DFT results

We ran r2SCAN+rVV10 on the reaction B-O + CH3OH → B-OCH3 + H-O of one molecule with one B-O bond in B- and P-doped silica glass with B:P:Si = 3:2:14 (simulated as Si28B6P4O75) (for cleavage of one 1.35 Å bond chosen for its low final-state energy, with attack on B bound to 3 O and the leaving O bridging 1 B and 1 Si at 155°) (remark: not checked against measurements; the glass is a bond-switching model) and found that its energy of the molecule beside the bond before it reacts (relative to the free gas and the empty glass) is -0.75 eV.